Calculations on CsRbSnI6 [F-43m, no. 216] with PBEsol yield a computed band gap of 0.00 eV.
Calculations on the (010) SnSi2Ge3 surface [Imm2, no. 44] (film thickness: 12.1 Å, termination: H) with PET-MAD-S 1.6 (machine-learned potential) yield a surface energy relative to the bulk and H2 molecules of 0.331 J/m².